In2SiSe4 (space group I222)
functional: r2SCAN+rVV10
formation energy: -0.53 eV/atom

Zr$_2$WC$_3$ (space group C2/m, monoclinic), (131)-oriented surface
functional: r2SCAN
surface energy: 1.48 J/m2

Be$_2$B$_2$PN$_5$ (space group C2, monoclinic), (42$\bar{1}$)-oriented surface
functional: r2SCAN
remark: may be polar
surface energy: 2.53 J/m2

Ba3Zr2S7 (space group C2)
functional: r2SCAN+rVV10
density: 4.27 g/cm³
energy above competing phases: 37 meV/atom
cohesive energy: 5.52 eV/atom

Ti$_3$TaC$_4$ (space group Pm$\bar{3}$m, cubic)
functional: r2SCAN
density: 7.41 g/cm³
energy above competing phases: 1 meV/atom
states at Fermi level: 0.21 per eV per atom

Rb3Ta2As4O12I (space group R-3)
functional: r2SCAN
shear modulus: 20 GPa
Young's modulus: 47 GPa

Pb$_2$MgNb$_2$O$_{10}$ (space group P2$_1$, monoclinic), start: r²SCAN
functional: GW (G0W0 from r2SCAN)
computed band gap: 1.82 eV

fluorite calcium difluoride
functional: r2SCAN
shear modulus: 44 GPa
Young's modulus: 114 GPa
expt.: shear modulus = 42.7 GPa, Young's modulus = 101 GPa (single crystal, one of two crystal directions)